Computed values

VNi6Pd (space group P4/mmm) / r²SCAN / cell volume per atom 11.3 Å³/atom